Calculated properties

Nb3Co (P4/mmm) was studied in AM05+SOC, where its D(E) averaged from about 0.2 eV below to about 0.2 eV above E_F equals 0.897 states/eV per atom, its maximum atom-resolved spin moment equals 1.003 μ_B and its max. abs. orbital moment on a single atom equals 0.059 μ_B.
La2AgAuO4 (P-1) (+1% uniaxial strain along [010]) was studied in HSE06, where its cell parameter a equals 3.842 angstrom, its cell parameter along the b axis equals 4.484 angstrom, its cell length c equals 8.548 angstrom, its crystal density equals 7.304 g/cm³, its average nearest-neighbor distance equals 2.231 angstrom and its minimum first-shell distance around O equals 2.021 angstrom.
Within r2SCAN+D3(BJ), C8H12S4 (P-1) (under 1 GPa) is found to have a directional harmonic mean hole mass ⟨1/m_h*⟩⁻¹ of 2.045 m_0.
YBiCu2Te4 (yttrium bismuth copper telluride) (P2/m) was studied in N12, where its strong-absorption onset (α = 10 μm⁻¹) equals 1.617 eV, its optical reflectance for 589 nm light equals 52.22 %, its index of refraction n for 589 nm light equals 5.609, its extinction coefficient k at 589 nm equals 1.810, its index of refraction n for 193 nm light equals 1.279 and its extinction coefficient k at 193 nm equals 1.979.
intermetallic Ni3ZnAl2 (P4/mmm) was studied in LDA (remark: doubtful: it includes the strain energy of another functional's geometry), where its E_f equals -0.57 eV per atom.
Within HSE06, MgV2P2O10 (C2/m) is found to have a minimum first-shell distance around V of 1.595 angstrom and a maximum distance from V to its first-shell neighbors of 1.595 angstrom.
Within r2SCAN+rVV10, 2H-tantalum disulfide (P63/mmc) (+2.4% strain along [1-100], no Poisson relaxation) is found to have a D(E) averaged from about 0.2 eV below to about 0.2 eV above E_F of 0.788 states/eV per atom, an E(ε) − E(0) of 7.371 meV atom⁻¹ and a uniaxial stress σ (positive in tension) of 4.807 GPa.
Within LDA, AuSbTe2 (Amm2) is found to have a volume per atom of 26.3 Å³/atom.